DFT results

We ran DFT (PBE) on MoC (P63mc) and found that its density of electronic states g(E) within roughly 0.2 eV on either side of the Fermi level is 0.409 states/eV per atom.

We ran AM05 on tetragonal NbRuN2 (P4/mmm, no. 123) (at 3 GPa) and found that its density of electronic states g(E) within roughly 0.2 eV on either side of the Fermi level is 0.551 states/eV per atom and its average v_F is 3.968 10⁵ m/s.

When a sheet of Pd5AlI2 (+1.5% uniaxial strain in its plane, at right angles to a shortest lattice vector) is calculated with WC (remark: doubtful), the density of electronic states g(E) within roughly 0.2 eV on either side of the Fermi level is 0.336 states/eV per atom.

We ran DFT-LDA on hexagonal MgLi7 (P-6m2, no. 187) and found that its density of electronic states g(E) within roughly 0.2 eV on either side of the Fermi level is 0.486 states/eV per atom.

When PbSiC2 (Pmm2) (on the lattice of GeSiC2) is calculated with rSCAN, the density of electronic states g(E) within roughly 0.2 eV on either side of the Fermi level is 0.183 states/eV per atom and the average v_F is 8.217 10⁵ m/s.

We ran r2SCAN meta-GGA on Mn3Co3Pt2 (P4mm) (-1.2% uniaxial strain along [110]) (remark: not the ground state) and found that its density of electronic states g(E) within roughly 0.2 eV on either side of the Fermi level is 0.542 states/eV per atom, its spin polarisation near the Fermi level is -36.28 % and its maximum spin magnetic moment on a single atom is 3.833 μ_B.

When trigonal SnVS4 (P-3m1, no. 164) ([1-100] axis strained uniaxially by -1%) is calculated with DFT-LDA (remark: doubtful), the density of electronic states g(E) within roughly 0.2 eV on either side of the Fermi level is 0.308 states/eV per atom and the spin polarisation near the Fermi level is 73.26 %.

We ran LDA+SOC on hexagonal GaAg6Sb (P-6m2, no. 187) and found that its density of electronic states g(E) within roughly 0.2 eV on either side of the Fermi level is 0.286 states/eV per atom.

We ran DFT (PBEsol) on tetragonal Hg3Cu2Pt3 (P4mm, no. 99) (biaxially strained by -0.5% in the (001) plane) and found that its density of electronic states g(E) within roughly 0.2 eV on either side of the Fermi level is 0.367 states/eV per atom, its strain energy E_s is 0.407 meV atom⁻¹ and its mean in-plane stress (negative in compression) is -0.561 GPa.

When a sheet of ZrSeTe (-2% uniaxial strain in its plane, at right angles to a shortest lattice vector) is calculated with r2SCAN meta-GGA, the density of electronic states g(E) within roughly 0.2 eV on either side of the Fermi level is 0.236 states/eV per atom.

When cubic RhFe3N (Pm-3m, no. 221) (biaxially strained by -1.6% in the (111) plane) is calculated with DFT-LDA, the density of electronic states g(E) within roughly 0.2 eV on either side of the Fermi level is 1.298 states/eV per atom, the spin polarisation near the Fermi level is -4.96 %, the maximum spin magnetic moment on a single atom is 1.716 μ_B, the strain energy E_s is 7.076 meV atom⁻¹ and the mean in-plane stress (negative in compression) is -6.482 GPa.

We ran DFT (PBEsol) on rhombohedral Ti5CN4 (R-3m, no. 166) (fixed Zr5CN4 cell) and found that its density of electronic states g(E) within roughly 0.2 eV on either side of the Fermi level is 0.566 states/eV per atom.

When cubic AlMo6Ti (Pm-3, no. 200) ([111] axis strained uniaxially by -3%) is calculated with RPBE, the density of electronic states g(E) within roughly 0.2 eV on either side of the Fermi level is 0.721 states/eV per atom, the strain energy E_s is 8.572 meV atom⁻¹ and the uniaxial stress σ (positive in tension) is -5.796 GPa.

When Co3PdFe3 (R3) is calculated with DFT (PBEsol), the density of electronic states g(E) within roughly 0.2 eV on either side of the Fermi level is 0.868 states/eV per atom, the spin polarisation near the Fermi level is -59.75 % and the maximum spin magnetic moment on a single atom is 2.593 μ_B.

We ran PBE+D3(BJ) on rhombohedral InBi2SbTe6 (R3m, no. 160) (biaxially strained by -1.2% in the (0001) plane) (remark: doubtful) and found that its density of electronic states g(E) within roughly 0.2 eV on either side of the Fermi level is 0.073 states/eV per atom.

When hexagonal AlAsSe2Te2 (P-6m2, no. 187) is calculated with PBE+D3(BJ) (remark: doubtful), the density of electronic states g(E) within roughly 0.2 eV on either side of the Fermi level is 0.591 states/eV per atom.